Cs₃ZnBr₅ [I4/mcm], -3% biaxial strain parallel to (001) | PBEsol (remark: doubtful) | hole mass (harmonic mean over directions): 1.589 m_e
WMoS₂Se₂ [Pm], -4.5% biaxial strain parallel to (001) | LDA | hole mass (harmonic mean over directions): 1.140 m_e
InAlO₃ [R-3] | r2SCAN | hole mass (harmonic mean over directions): 2.196 m_e
CdPbSe₂ [P3m1] | PBE (remark: doubtful) | hole mass (harmonic mean over directions): 0.611 m_e
lanthanum lutetium oxide (LaLuO₃) [R-3c], P = 4 GPa | revPBE+D3(BJ) | hole mass (harmonic mean over directions): 0.939 m_e
Ge2Sc2Se5 [P-3m1] | LDA | hole mass (harmonic mean over directions): 0.767 m_e
PbCdS₂ [P3m1], P = 1 GPa | r2SCAN (remark: doubtful) | hole mass (harmonic mean over directions): 0.684 m_e
NaTaS₃ [R3c] | PBEsol | hole mass (harmonic mean over directions): 0.794 m_e
ordered Hg₀.₂Cd₀.₈Te [I-4], cell parameters taken from HgZn₄Te₅ | r2SCAN | hole mass (harmonic mean over directions): 0.191 m_e
SnPBr [P3m1] | rVV10 | hole mass (harmonic mean over directions): 0.505 m_e
LaSnAlTiO₆ [F-43m] | r2SCAN (remark: doubtful) | hole mass (harmonic mean over directions): 0.864 m_e
GaBCO, sheet | PBE | hole mass (harmonic mean over directions): 0.400 m_e
Mg₆SSe₅ [Cm] | vdW-DF-cx+U | hole mass (harmonic mean over directions): 0.601 m_e
scandium aluminate (ScAlO₃) [I4/mcm], P = 16 GPa | WC (remark: doubtful) | hole mass (harmonic mean over directions): 1.097 m_e
Sr2TiZrO6 [P4/mmm], on the lattice of Sr2HfZrO6 | r2SCAN (remark: doubtful) | hole mass (harmonic mean over directions): 1.508 m_e
SnGeO4 [P2/c], +2% biaxial strain in the (001) plane | PBE (remark: doubtful) | hole mass (harmonic mean over directions): 3.158 m_e
In2PAs [F-43m] | revPBE (remark: doubtful: the gap is so narrow that the bands may be inverted) | hole mass (harmonic mean over directions): 0.051 m_e
NaBiTi2O6 [P4mm] | PBE | hole mass (harmonic mean over directions): 0.508 m_e
Ca2SnPbO6 [Fm-3m] | r²SCAN+rVV10 | hole mass (harmonic mean over directions): 1.079 m_e
zinc metasilicate (ZnSiO₃) [Cm], +1% biaxial strain parallel to (001) | PBEsol (remark: doubtful) | hole mass (harmonic mean over directions): 1.447 m_e
Zr3Si5C8 [P3m1], +2% uniaxial strain along [0001] | r2SCAN | hole mass (harmonic mean over directions): 0.390 m_e
ScGaGeSiO₇ [P1] | r2SCAN | hole mass (harmonic mean over directions): 2.989 m_e
InLiH₂F₂ [R3m], P = 8 GPa | mBJ | hole mass (harmonic mean over directions): 1.152 m_e
TiWO₅ [Pmc2₁], -2% biaxial strain parallel to (001) | PBE (remark: doubtful) | hole mass (harmonic mean over directions): 3.702 m_e